crystal  symmetry  case  method  remark  result
baddeleyite-type hafnia  -  aluminum–tantalum complex (Al_Hf–Ta_Hf), charge -1, spin 1/2, about C1 symmetry, nucleus: O with 1 Ta at 2.03 Å and 2 Hf at 2.08 to 2.09 Å, 2.03 Å from the atom with the most spin  DD-PBE0 on HSE06 geometries  -  ¹⁷O isotropic hyperfine coupling constant 2.99 MHz; A_dip(¹⁷O) (A∥ = A_iso + 2A_dip) -4.47 MHz; oxygen-17 quadrupole coupling constant (QCC) 2.56 MHz; net spin within the atom's Voronoi cell 0.047 electrons
ordered Hf0.5Zr0.5O2  Pc  carbon–yttrium complex (C_O–Y_Hf), polar orthorhombic phase, alternating Hf/Zr (001) layers, charge state +1, O site coordinated by 2 Zr (2.04–2.16 Å) and 1 Hf (2.13 Å)  r²SCAN  -  net atomic charge from Bader analysis for one O atom 2.3 Å from the center of the defect -1.22 e; net atomic charge from Bader analysis for one O atom 2.4 Å from the center of the defect -1.35 e; net atomic charge from Bader analysis for one Zr atom 2.4 Å from the center of the defect 2.45 e; net atomic charge from Bader analysis for one O atom 2.5 Å from the center of the defect -1.33 e; net atomic charge from Bader analysis for one Zr atom 2.5 Å from the center of the defect 2.56 e; net atomic charge from Bader analysis for one O atom 2.6 Å from the center of the defect -1.35 e
the gas-phase dissociation WCl4(OiPr)2⁻ → WCl3(OiPr)2⁻ + Cl  -  -  ωB97M-V//ωB97X-D3(BJ)  not checked against measurements; far from the other functionals  0 K dissociation energy 3.60 eV
amorphous Ga-Zn oxide (Ga:Zn = 1:1)  -  O atom (bonded to 2 Ga and 1 Zn; 2.84 Å from the defect) at an O vacancy holding one H (charge +1; as H on metal; the missing O was bonded to 1 Ga and 2 Zn; nearest metals Zn at 2.0 Å, Ga at 2.1 Å, Zn at 2.3 Å, Ga at 2.9 Å and Ga at 3.2 Å)  r²SCAN  such values missed their lab check; a learned potential made the glass  ¹⁷O quadrupole coupling constant (C_Q) 4.24 MHz; electric-field-gradient (EFG) asymmetry η 0.87
gas-phase dissociative electron attachment e⁻ + SbCl2(OSiMe3) → SbCl(OSiMe3)⁻ + Cl  -  -  r2SCAN-D4//ωB97X-D3(BJ)  not checked against measurements  thermodynamic threshold energy at 0 K 2.12 eV
boron nitride  F-43m  lattice B atom given an initial recoil energy, 117 eV PKA bonded to 4 N, 184-atom supercell, 0 K, recoil along [-1 1 0.2], 43° from the direction to a bonded neighbor, impact parameter 0.3 Å relative to the B atom 2.5 Å ahead, single trajectory  r2SCAN molecular dynamics  -  PKA displacement at t = 1.98 fs 0.89 Å; PKA displacement at t = 2.99 fs 1.32 Å; PKA displacement at t = 4.59 fs 1.95 Å; PKA displacement at t = 6.85 fs 2.59 Å; PKA displacement at t = 10.2 fs 3.48 Å; PKA displacement at t = 15.04 fs 4.05 Å
bare β-Si3N4(0001)  -  Si atom (in F3Si; bonded to 3 F, and to N of the surface) of reacted SiF4 (split into F3Si (on N and Si) and F (on Si)), coverage 0.67 per nm²  r2SCAN ΔSCF on r2SCAN+rVV10 geometries  its lab check passed, but had no case like this; the surface is metastable, as it has a lower form; other products may be lower  Si 2p3/2 binding energy (referenced to the vacuum level of the adsorbate-free surface, calibrated to one measured line) 110.38 eV; Si 2p3/2 binding energy shift relative to the substrate peak 3.57 eV; initial-state part of BE(Si 2p3/2) − BE(substrate Si 2p3/2) 2.48 eV; final-state relaxation term in BE(Si 2p3/2) − BE(substrate Si 2p3/2) 1.09 eV
CH2NH* → CH2N* + H* on Si/Ti-terminated Ti5Si3(0001)  -  -  RPBE//rev-vdW-DF2  the program warned about an electronic state  energy barrier for the surface reaction from the adsorbed initial state 0.51 eV; transition-state level on the energy profile, with the gas-phase reactant as zero -1.29 eV